Simulation summary

gaseous InMe(OMe), name: methoxo(methyl)indium by binary-encounter-Bethe (BEB) theory on Hartree-Fock orbitals with an ωB97M-V threshold (remark: not checked against measurements) -> ⟨σ_ion v⟩ for Maxwellian electrons at kT_e = 2 eV 5.1e-16 m³/s, ⟨σ_ion v⟩ for Maxwellian electrons at kT_e = 3 eV 3.1e-15 m³/s, ⟨σ_ion v⟩ for Maxwellian electrons at kT_e = 5 eV 1.7e-14 m³/s, ⟨σ_ion v⟩ for Maxwellian electrons at kT_e = 10 eV 8.1e-14 m³/s
Si, substitutional arsenic dopant adjacent to the nitrogen interstitial, charge +1, spin 1/2, about C1 symmetry, nucleus: Si with 4 Si at 2.33 to 2.36 Å, 3.72 Å from the atom with the most spin, the higher in isotropic coupling's size of 2 such by hybrid DFT (HSE06) (remark: this charge is never the stable one; the isotropic part lacks core polarization) -> ²⁹Si isotropic hf coupling (A_xx + A_yy + A_zz)/3 -25.5 MHz, anisotropic ²⁹Si hyperfine constant b (A∥ = a + 2b) -3.54 MHz